Calculated properties

When one Ar atom in compacted SiO₂ glass (single-cell bottleneck in a ring containing 7 silicon and 7 oxygen atoms, center-to-nearest-atom distance 1.83 Å in the pristine glass, closest approach 2.43 Å between Ar and O) is calculated with rev-vdW-DF2 on r²SCAN+rVV10 geometries (remark: not checked against measurements; the glass is a bond-switching model), the permeation barrier (highest point on the lowest-barrier path through the glass, relative to the free gas) is 3.05 eV and the overall diffusion barrier along the optimal minimum-energy path (MEP) through the glass, referenced to the lowest-energy site is 2.66 eV.

We ran PBE0-D3(BJ) on r²SCAN+rVV10 geometries on one Ar atom in Si₂₇C₁₈O₄₅H₅₄ supercell representing low-k OSG (SiCOH) with 2 terminal methyls per 3 Si (at the bottleneck of one simulation cell, centered 1.77 Å from the nearest atom of the unperturbed glass, shortest guest–host contact Ar···H 2.46 Å) (remark: not checked against measurements; the glass is a bond-switching model; what the saddle joins is unconfirmed; the top is approximate, as no saddle converged) and found that its permeation barrier (highest point on the lowest-barrier path through the glass, relative to the free gas) is 0.19 eV and its overall diffusion barrier along the optimal minimum-energy path (MEP) through the glass, referenced to the lowest-energy site is 0.37 eV.